PBEsol+DMFT predicts that the (10-10) surface of CsMnBr3 (space group P63/mmc) (6.5 Å film) (remark: not the ground state) has a largest lasting moment of a d shell in the paramagnet of 4.870 μB and a largest instantaneous moment of a d shell of 4.882 μB.